## CuAu-type InGaP2
PET-MAD-S 1.6+D3(BJ) (machine-learned potential) results
ΔH_mix relative to InP (F-43m) and GaP (F-43m): 26.49 meV per atom

## cubic In3GaP4 (P-43m)
PET-MAD-S 1.6+D3(BJ) (machine-learned potential) results
ΔH_mix relative to InP (F-43m) and GaP (F-43m): 17.47 meV per atom